CH2CH2I(ad) on an Ir(111) slab preloaded with 1.9 C5H4Et groups per nm², supercell area of 1.61 nm² / rev-vdW-DF2 / net Bader charge on the adsorbate -0.02 e / work function change on adsorption -0.11 eV / highest harmonic wavenumber of the adsorbate 2996 cm-1